Calculations on NiPTa$_4$(101) (P4/mcc, No. 124) (7.6 Å thick film) with optB86b-vdW yield an electron work function of 4.41 eV.
Calculations on a neutral iron-on-strontium antisite in Fe$_2$LiN$_3$Sr$_2$ (C2/c, No. 15) (cell size N$_{atoms}$ = 32) with DFT (PBEsol) yield a mean outward NN displacement Δr around the defect of -0.105 Å and a largest host-atom relaxation distance of 1.457 Å.
Calculations on gallium-site mercury (site 3 of 3) in AgGa$_4$Ir$_3$Sr$_2$ (C222, No. 21) (substituted fraction x = 1/12) with PET-OMat-S (machine-learned potential) yield a substitutional energy of 1.12 eV.
Calculations on Pb substituting for Sn in stannite Cu2HgSnSe4 (I-42m) (1 in 5) with r2SCAN+rVV10 yield a substitutional energy of 0.56 eV.
With HSE06 hybrid DFT, we obtain for NiRuSb$_2$Ti$_2$(110) (I$\bar{4}$2d, No. 122) (8.5 Å thick film) an electron affinity (EA) of 3.82 eV.
With r2SCAN meta-GGA, we obtain for a (11$\bar{2}$0)-oriented slab of BaO$_6$RhTe (about 8 Å thick, orientation given in the ordered crystal's axes, with sulfur in place of the outermost oxygen) a net spin moment of 0.04 μ_B/atom.
Calculations on a neutral indium vacancy defect in InNScZr$_2$ (P4/mmm, No. 123) (cell size N$_{atoms}$ = 30) with TM yield a mean density of states in a window of roughly ±0.4 eV centred on E$_F$ of 0.636 states/eV per atom.
Calculations on an isolated sheet of Hf$_2$S$_7$Se$_3$Zr$_3$ (Cm, No. 8) (layer count 2) with r2SCAN+D3(BJ) yield a hole effective mass (harmonic mean over directions) of 0.245 m_e.
Calculations on Ir$_3$Sn$_4$ (R$\bar{3}$m, No. 166) with PET-OMAD-S (machine-learned potential) yield an atomic volume of 20.1 Å^3/atom.
Calculations on BeS$_2$Zn(010) (Pmc2$_1$, No. 26) (6.3 Å thick film) with r2SCAN+D3(BJ) yield an E$_{vac}$ − E$_{VBM}$ of 6.32 eV.
Calculations on the (010) surface of RhCo4Pt3 (C2/m) (4.0 Å film) with MACE-MPA-0 (machine-learned potential) yield a surface energy of 2.17 J m-2.
Calculations on TaPd2 (Immm) with BLYP yield a mean density of states in a window of roughly ±0.4 eV centred on E$_F$ of 0.585 states/eV per atom.
With DFT-LDA, we obtain for AgHgLiS$_3$SnTe (P1, No. 1) (remark: doubtful: it includes the strain energy of another functional's geometry) a ΔH$_f$ of -0.49 eV/atom.
With r2SCAN meta-GGA, we obtain for BiCuSr(11$\bar{2}$0) (P$\bar{6}$m2, No. 187) (18.2 Å thick film) an electron work function of 3.36 eV.
With HSE06 hybrid DFT, we obtain for Au3InSb2 (Cmcm) (remark: doubtful: it includes the strain energy of another functional's geometry) a ΔH$_f$ of -0.09 eV/atom.
Calculations on a neutral rubidium interstitial in cubic F$_3$NiRb (cell size N$_{atoms}$ = 30) with LDA+U yield a calculated largest energy gap near the Fermi level of 3.355 eV and a calculated energy separation between the highest filled and lowest empty states of 0.000 eV.
Calculations on C14 Laves phase KNa$_2$(10$\bar{1}$0) (19.0 Å thick film) with DFT (PBEsol) yield a mean density of states in a window of roughly ±0.2 eV centred on E$_F$ of 0.539 states/eV per atom.
Calculations on CdF$_4$Rb$_2$ (I4/mmm, No. 139) with r2SCAN+rVV10 yield a calculated energy gap of 4.55 eV.
Calculations on a neutral Rb vacancy in CsRbHgTe (F-43m) (32-atom cell) with HSE06 hybrid DFT yield a calculated largest energy gap near the Fermi level of 1.318 eV, a calculated energy separation between the highest filled and lowest empty states of 0.378 eV, a total spin moment per cell of 1 Bohr magnetons and a largest local magnetic moment (spin contribution) of 0.183 Bohr magnetons.
Calculations on La$_4$PbPt$_3$ (Pmm2, No. 25) with r2SCAN meta-GGA yield a calculated energy gap of 0.00 eV.
Calculations on an isolated sheet of Ag$_2$CdP$_2$S$_6$ (C2/c, No. 15) (layer count 1) with DFT-LDA yield an electron affinity (EA) of 4.40 eV.
Calculations on a neutral indium vacancy defect (site 5 of 7) in GaIn$_7$SSe$_7$ (Pm, No. 6) (vs. pure elements, 32 atoms/cell) with SCAN+rVV10 (remark: doubtful: it includes the strain energy of another functional's geometry) yield a formation enthalpy of 2.91 eV.
Calculations on P substituting for Te in Pd2BiTe3 (P-3m1) (1 in 18) with r2SCAN+SOC yield a mean density of states in a window of roughly ±0.4 eV centred on E$_F$ of 0.438 states/eV per atom.
With DFT-LDA, we obtain for MgNiSc(001) (Cmcm, No. 63) (9.4 Å thick film) (remark: doubtful: it includes the strain energy of another functional's geometry) a surface energy of 1.46 J m-2.
Calculations on Ti4TaGe3 (C2/c) with r2SCAN meta-GGA yield a lattice constant a of 11.25 Å, a cell length b of 9.995 Å and a c-axis length of 5.166 Å.
Calculations on AuCo$_4$Cu$_5$Hf$_6$ (Amm2, No. 38) with HSE06 hybrid DFT (remark: doubtful: it includes the strain energy of another functional's geometry) yield a ΔH$_f$ of -0.12 eV/atom.
Calculations on CsNbTe$_4$Tl$_2$(100) (I$\bar{4}$2m, No. 121) (8.2 Å thick film) with optB88-vdW yield an electron affinity (EA) of 3.92 eV.
With HSEsol, we obtain for CuIn$_4$ (P4/nbm, No. 125) a mean density of states in a window of roughly ±0.2 eV centred on E$_F$ of 0.353 states/eV per atom.
Calculations on InPd$_2$Sr (Pmmn, No. 59) with PET-OMat-S (machine-learned potential) yield an atomic volume of 24.6 Å^3/atom.
With DFT (PBEsol), we obtain for Al$_3$Co$_2$Cu$_2$ (I4mm, No. 107) a lattice constant a of 2.846 Å and a c-axis length of 20.42 Å.
Calculations on Hf$_2$PtSe$_4$Te$_2$ (Cm, No. 8) with SCAN (remark: doubtful) yield a m$_e$* of 1.24 m_e.
With SevenNet-0 (machine-learned potential), we obtain for Al$_2$SnTe (I$\bar{4}$2d, No. 122) a ΔH$_f$ of -0.11 eV/atom.